Simulation summary

Q: What does DFT (r2SCAN) give for VNi₆Si (P4/mmm, No. 123)?
A: The N(E) within ~0.2 eV of EF is 0.715 states/eV per atom.

Task: estimate the DFT (r2SCAN) result for Cu₄In₃Bi (C2/m, No. 12).
Answer: calculated bandgap energy 0.0 eV

Task: estimate the OFR2 result for CrB2 (R-3m) (+2.4% biaxial strain in the (10-10) plane, other dimensions held).
Answer: N(E) within ~0.2 eV of EF 0.427 states/eV per atom, ΔE vs. the undeformed cell 19.98 meV atom⁻¹ and average in-plane normal stress (+ tensile, − compressive) 16.47 GPa

Task: estimate the DFT (r2SCAN) result for LaBiAl₂O₆ (P-3m1, No. 164).
Answer: absorption edge at α = 10 μm⁻¹ 4.283 eV, reflectance at 589 nm 13.62 %, index of refraction at 589 nm 2.170, extinction coefficient κ (λ = 589 nm) 0.000, index of refraction at 193 nm 2.358 and extinction coefficient κ (λ = 193 nm) 0.934

Q: What does hybrid DFT (HSE06) give for PtN2 (Pa-3) (+1.5% uniaxial strain along [001]) (remark: doubtful)?
A: The conduction-band effective mass is 0.63 m_e.

Task: estimate the hybrid DFT (HSE06) result for GdAgOS (P4/nmm).
Answer: V/N 18 Å^3/atom

Q: What does PET-OMat-S (machine-learned potential) give for Si₃Ge₆C (R3m, No. 160) (+2% uniaxial strain along [0001], other dimensions held)?
A: The ΔE vs. the undeformed cell is 4.124 meV atom⁻¹ and the stress along the uniaxial loading direction (positive for tension) is 3.200 GPa.

Q: What does PET-MAD-S 1.6 (machine-learned potential) give for SiGe₈C₇ (P3m1, No. 156) (remark: doubtful: it includes the strain energy of another functional's geometry)?
A: The ΔEf is 0.6 eV atom⁻¹.

Q: What does HSE06+D3 give for Ga5Al3Se7S (P3m1) (at 0.5 GPa)?
A: The V/N is 24 Å^3/atom.

Task: estimate the DFT (PBEsol) result for TiMnIr6 (P-6m2).
Answer: bulk modulus K 299 GPa

Q: What does SOGGA give for ZrRhAl₅ (P4/mmm, No. 123)?
A: The N(E) within ~0.2 eV of EF is 0.327 states/eV per atom, the shear modulus (VRH average) is 77.98 GPa, the aggregate Young's modulus Y (VRH) is 193.4 GPa, the elastic stiffness coefficient c11 is 238.5 GPa, the elastic stiffness coefficient c12 is 48.53 GPa and the elastic stiffness coefficient c13 is 74.47 GPa.

Q: What does PBEsol+D3 give for InGa₇Se₇S (P3m1, No. 156) (at 4.5 GPa)?
A: The conduction-band effective mass is 0.33 m_e.